Computed values

We ran r²SCAN on orthorhombic SrNiPaS3 (strontium nickel protactinium sulfide) [Cmcm, no. 63] and found that its energy of formation is -1.77 eV/atom.

When SrAlAmO4 [I4mm] is calculated with r²SCAN, the energy of formation is -3.23 eV/atom.

We ran r²SCAN+rVV10 on monoclinic AsBa4ISe2 [P2/m, no. 10] and found that its energy of formation is -2.02 eV/atom.

When La3ThN4 [Cmmm] is calculated with r²SCAN, the energy of formation is -1.63 eV/atom.